| Formula | Symmetry | Case | Method | Calculated E_gap [eV] | experiment |
|---|---|---|---|---|---|
| La4Zn2O | I4/mmm | (001) surface, 21.8 Å film | PBEsol | 0.00 | - |
| monoclinic K2CdSnS4(100) surface | C2, no. 5 | 14.2 Å film | HISS | 3.38 | bulk K2CdSnS4 (monoclinic): band gap 2.2 eV |
| tetragonal In4GaAs2Sb3(100) surface | I-4m2, no. 119 | 8.9 Å film | r2SCAN+D3(BJ) | 0.67 | - |
| rhombohedral tin sesquiselenide | R-3c, no. 167 | - | HSEsol | 0.00 | - |
| tetragonal HfFeGe(100) surface | I4/mmm, no. 139 | 7.5 Å film | PBEsol | 0.00 | - |
| orthorhombic Ga2AlN2As(100) surface | Imm2, no. 44 | 3.4 Å film | HSE03 | 0.76 | - |
| orthorhombic SrMgGe(100) surface | Pnma, no. 62 | 7.8 Å film | HISS | 0.31 | - |
| TlSO2F | P21/m | - | HSE06 | 5.08 | - |
| FeAlGe | P4/nmm | (001) surface, 21.9 Å film | HSE06 | 0.00 | - |
| Zr6AlO | R-3 | (11-20) surface, 8.4 Å film | HSE06 | 0.00 | - |
| tetragonal RuNi6Zn | P4/mmm, no. 123 | - | PBEsol+DMFT | 0.00 | - |
| Rb3CrH6 | Fm-3m | (110) surface, 6.2 Å film | HSE06 | 3.45 | - |
| MoWPd4 | Pmmn | - | PBEsol | 0.00 | - |
| YAlSi | I41md | - | SOGGA | 0.00 | - |
| Mg2RhAu | P4/mmm | - | HISS+SOC | 0.00 | - |
| orthorhombic MgZr3Pt2PdAl2(010) surface | Amm2, no. 38 | 12.4 Å film | HSE06 | 0.00 | - |